DFT results

When an In atom (neighbours O at 2.02, 2.06, 2.15, 2.15 and 2.34 Å; nearest metal Ga at 3.11 Å; 4.47 Å from the defect) at an O vacancy (charge +1; the missing O was bonded to 1 Ga and 3 Zn; nearest metals Ga at 1.8 Å, Zn at 2.5 Å, Zn at 2.5 Å, Zn at 2.7 Å and Zn at 3.7 Å) in low-density non-crystalline InGaZnO₄ (mass density 5.24 g/cm³) is calculated with HSE06 on r2SCAN geometries (remark: a learned potential made the glass; this form is never the stable one in HSE06), the local s spin magnetization inside the PAW sphere is 0.003 electrons, the p-projected spin density integrated over the atomic PAW sphere is 0.003 electrons and the d-projected spin population within the atomic PAW sphere is 0.001 electrons.